First-principles data

Task: estimate the HISS result for an extra oxygen atom in an interstitial position near the boundary between Al2O3 (amorphous) and In2O3(001) (bixbyite) (2.7 Å into the amorphous Al2O3 layer from interface #2, charge-+2 geometry bonded to 1 Al + 1 In + 1 O, charge--2 geometry bonded to 2 Al + 2 In) (remark: one site in one model; not converged with the cell's size; its depth differs with its charge; the same calculation in HSE06 missed its lab check).
Answer: +2/0 transition level above the VBM of bixbyite In2O3 1.73 eV